Calculated properties

Crystal; System; Functional; Remark; Isotropic ⁷³Ge hyperfine constant [MHz]; ⁷³Ge axial hyperfine parameter b (defined by A∥ = a + 2b) [MHz]
Ge; Mo_Ge defect, at the measured lattice, charge 0, spin 1, about Td symmetry, nucleus: Ge with 3 Ge at 2.45 Å and 1 Mo at 2.49 Å, 2.49 Å from the atom with the most spin, mean of 4 alike; HSE; the isotropic part lacks core polarization; 18.1; 1.20